crystal, space group, theory, result
CuTlAsSe3, P21/m, r2SCAN+rVV10, per-atom electron population of the occupied Tl(6s) states 1.9; occupied Tl 6s band centre relative to E_F -4.65 eV; per-atom electron population of the occupied Tl(6p) states 1.1; per-atom electron population of the occupied Cu(3d) states 9.6; occupied Cu 3d band centre relative to E_F -2.47 eV; per-atom electron population of the occupied As(4s) states 1.9
ScAlGe2 (scandium aluminum germanide), P4/mmm, r2SCAN, per-atom electron population of the occupied Ge(4p) states 2.7; occupied Ge 4p band centre relative to E_F -3.80 eV
ScMgSn, Pnma, r2SCAN, per-atom electron population of the occupied Sc(3d) states 1.9; occupied Sc 3d band centre relative to E_F -1.54 eV; per-atom electron population of the occupied Sn(5s) states 1.5; occupied Sn 5s band centre relative to E_F -8.06 eV; per-atom electron population of the occupied Sn(5p) states 3.9; occupied Sn 5p band centre relative to E_F -2.73 eV
intermetallic Ta2RuPd6, C2/m, r2SCAN, per-atom electron population of the occupied Ta(5d) states 3.7; occupied Ta 5d band centre relative to E_F -3.25 eV; per-atom electron population of the occupied Ru(4d) states 7.4; occupied Ru 4d band centre relative to E_F -2.66 eV; per-atom electron population of the occupied Pd(4d) states 9.2; occupied Pd 4d band centre relative to E_F -3.36 eV
intermetallic Sr2LaGa4, Immm, r2SCAN, per-atom electron population of the occupied Ga(4p) states 2.6; occupied Ga 4p band centre relative to E_F -1.72 eV
TiAgPS5, P-1, r2SCAN+rVV10, per-atom electron population of the occupied Ag(4d) states 9.7; occupied Ag 4d band centre relative to the VBM -3.31 eV; per-atom electron population of the occupied Ti(3d) states 2.6; occupied Ti 3d band centre relative to the VBM -2.76 eV; per-atom electron population of the occupied P(3p) states 2.8; per-atom electron population of the occupied S(3p) states 4.5
Cu2NbSe4, P-42m, r2SCAN+rVV10, per-atom electron population of the occupied Cu(3d) states 9.6; occupied Cu 3d band centre relative to E_F -2.49 eV; per-atom electron population of the occupied Nb(4d) states 4.1; per-atom electron population of the occupied Se(4p) states 4.5; occupied Se 4p band centre relative to E_F -2.71 eV
Rh6Cu5Sb (rhodium copper antimonide), Cmmm, r2SCAN, per-atom electron population of the occupied Sb(5p) states 3.2; occupied Sb 5p band centre relative to E_F -5.10 eV
TlYBr4, C2/m, r2SCAN+rVV10, per-atom electron population of the occupied Tl(6s) states 2.0; occupied Tl 6s band centre relative to the VBM -3.44 eV; per-atom electron population of the occupied Tl(6p) states 0.8; per-atom electron population of the occupied Y(4d) states 1.6; per-atom electron population of the occupied Br(4p) states 5.4; occupied Br 4p band centre relative to the VBM -1.93 eV
Sr7In3N2 (strontium indium nitride), Cmmm, r2SCAN, per-atom electron population of the occupied In(5s) states 1.6; occupied In 5s band centre relative to E_F -4.95 eV; per-atom electron population of the occupied In(5p) states 3.0; occupied In 5p band centre relative to E_F -0.87 eV; per-atom electron population of the occupied N(2p) states 4.9; occupied N 2p band centre relative to E_F -1.43 eV
La6Sn2BiTe3 (lanthanum tin bismuth telluride), C2/m, r2SCAN+rVV10, per-atom electron population of the occupied La(5d) states 2.0; occupied La 5d band centre relative to E_F -2.39 eV; per-atom electron population of the occupied La(4f) states 0.1; occupied La 4f band centre relative to E_F -1.75 eV; per-atom electron population of the occupied Sn(5s) states 1.4; occupied Sn 5s band centre relative to E_F -6.73 eV
intermetallic ScRuPtGa, F-43m, r2SCAN, per-atom electron population of the occupied Sc(3d) states 1.9; occupied Sc 3d band centre relative to E_F -3.14 eV; per-atom electron population of the occupied Ru(4d) states 7.5; occupied Ru 4d band centre relative to E_F -2.31 eV; per-atom electron population of the occupied Pt(5d) states 8.9; occupied Pt 5d band centre relative to E_F -4.42 eV
TiCoPtAl, F-43m, r2SCAN, per-atom electron population of the occupied Al(3p) states 2.7; occupied Al 3p band centre relative to E_F -3.99 eV
CoPO4·H2O, C2/c, r2SCAN+U, per-atom electron population of the occupied O(2p) states 5.1; occupied O 2p band centre relative to the VBM -3.25 eV
CsPrCdTe3, Cmcm, r2SCAN+rVV10, per-atom electron population of the occupied Cs(5p) states 6.0; occupied Cs 5p band centre relative to the VBM -8.36 eV; per-atom electron population of the occupied Pr(5d) states 1.9; per-atom electron population of the occupied Cd(4d) states 10; occupied Cd 4d band centre relative to the VBM -8.44 eV; per-atom electron population of the occupied Te(5s) states 1.8
TlH2AsO4, I-42d, r2SCAN, per-atom electron population of the occupied As(4s) states 0.6; occupied As 4s band centre relative to the VBM -8.88 eV; per-atom electron population of the occupied As(4p) states 1.2; occupied As 4p band centre relative to the VBM -4.80 eV; per-atom electron population of the occupied O(2p) states 4.9; occupied O 2p band centre relative to the VBM -2.61 eV
K2PuZrS4 (potassium plutonium zirconium sulfide), P2/m, r2SCAN, per-atom electron population of the occupied S(3p) states 4.8; occupied S 3p band centre relative to E_F -4.07 eV
intermetallic NiPt9Zn2, P4/mmm, r2SCAN, per-atom electron population of the occupied Ni(3d) states 8.7; occupied Ni 3d band centre relative to E_F -1.99 eV; per-atom electron population of the occupied Pt(5d) states 9.0; occupied Pt 5d band centre relative to E_F -3.48 eV; per-atom electron population of the occupied Zn(3d) states 10; occupied Zn 3d band centre relative to E_F -7.23 eV
MgPtAu4, C2/c, r2SCAN, per-atom electron population of the occupied Pt(5d) states 9.3; occupied Pt 5d band centre relative to E_F -2.64 eV; per-atom electron population of the occupied Au(5d) states 9.8; occupied Au 5d band centre relative to E_F -4.60 eV
Rb2DyYSe4 (rubidium dysprosium yttrium selenide), P2/m, r2SCAN+rVV10, per-atom electron population of the occupied Rb(4p) states 6.0; occupied Rb 4p band centre relative to the VBM -10.51 eV; per-atom electron population of the occupied Dy(5d) states 1.8; per-atom electron population of the occupied Y(4d) states 1.7; per-atom electron population of the occupied Se(4p) states 4.9; occupied Se 4p band centre relative to the VBM -1.53 eV
La3Pd2Pt7, R-3m, r2SCAN, per-atom electron population of the occupied Pt(5d) states 8.9; occupied Pt 5d band centre relative to E_F -3.42 eV
AlVMoO6 (aluminum vanadium molybdenum oxide), P42nm, r2SCAN+U, per-atom electron population of the occupied Al(3p) states 0.6; occupied Al 3p band centre relative to the VBM -5.02 eV; per-atom electron population of the occupied V(3d) states 2.9; occupied V 3d band centre relative to the VBM -3.13 eV; per-atom electron population of the occupied Mo(4d) states 3.4; occupied Mo 4d band centre relative to the VBM -4.29 eV
intermetallic ScZr2Ru4Ga, R-3m, r2SCAN, per-atom electron population of the occupied Ga(4s) states 1.1; occupied Ga 4s band centre relative to E_F -7.06 eV; per-atom electron population of the occupied Ga(4p) states 2.2; occupied Ga 4p band centre relative to E_F -3.30 eV
Ti2S, Pnnm, r2SCAN, per-atom electron population of the occupied Ti(3d) states 3.1; occupied Ti 3d band centre relative to E_F -1.80 eV; per-atom electron population of the occupied S(3p) states 4.5; occupied S 3p band centre relative to E_F -6.09 eV
ordered RhIn0.5Ga0.5, P4/mmm, r2SCAN, per-atom electron population of the occupied Rh(4d) states 8.5; occupied Rh 4d band centre relative to E_F -2.62 eV; per-atom electron population of the occupied In(5s) states 0.9; occupied In 5s band centre relative to E_F -7.09 eV; per-atom electron population of the occupied In(5p) states 2.0; occupied In 5p band centre relative to E_F -4.30 eV
C13H9ClO4, P21, r2SCAN+rVV10, per-atom electron population of the occupied Cl(3p) states 5.0; occupied Cl 3p band centre relative to the VBM -3.92 eV
ordered Hg0.5Cd0.5Se2C2N2, I-4, r2SCAN, per-atom electron population of the occupied Hg(5d) states 10; occupied Hg 5d band centre relative to the VBM -5.81 eV; per-atom electron population of the occupied Cd(4d) states 9.9; occupied Cd 4d band centre relative to the VBM -7.57 eV; per-atom electron population of the occupied C(2p) states 2.1; occupied C 2p band centre relative to the VBM -4.02 eV
DyPdGe, Pmmn, r2SCAN, per-atom electron population of the occupied Dy(5d) states 2.1; occupied Dy 5d band centre relative to E_F -2.77 eV; per-atom electron population of the occupied Pd(4d) states 9.2; occupied Pd 4d band centre relative to E_F -3.59 eV; per-atom electron population of the occupied Ge(4s) states 1.3; occupied Ge 4s band centre relative to E_F -8.97 eV
CaIr4Sn6, I-42m, r2SCAN, per-atom electron population of the occupied Ir(5d) states 8.2; occupied Ir 5d band centre relative to E_F -3.31 eV; per-atom electron population of the occupied Sn(5s) states 1.4; occupied Sn 5s band centre relative to E_F -8.17 eV; per-atom electron population of the occupied Sn(5p) states 2.6; occupied Sn 5p band centre relative to E_F -3.90 eV
Bi2AsO6H, Cm, r2SCAN, per-atom electron population of the occupied Bi(6s) states 1.8; occupied Bi 6s band centre relative to the VBM -8.29 eV; per-atom electron population of the occupied Bi(6p) states 1.3; occupied Bi 6p band centre relative to the VBM -3.58 eV; per-atom electron population of the occupied H(1s) states 0.3; occupied H 1s band centre relative to the VBM -5.20 eV
intermetallic FePt2, Cmcm, r2SCAN, per-atom electron population of the occupied Fe(3d) states 6.5; occupied Fe 3d band centre relative to E_F -3.64 eV; per-atom electron population of the occupied Pt(5d) states 9.0; occupied Pt 5d band centre relative to E_F -3.67 eV
RbPb2F7 (rubidium lead fluoride), Cmmm, r2SCAN, per-atom electron population of the occupied Rb(4p) states 6.0; occupied Rb 4p band centre relative to E_F -9.43 eV; per-atom electron population of the occupied Pb(6s) states 1.4; occupied Pb 6s band centre relative to E_F -6.00 eV; per-atom electron population of the occupied Pb(6p) states 0.7; occupied Pb 6p band centre relative to E_F -5.06 eV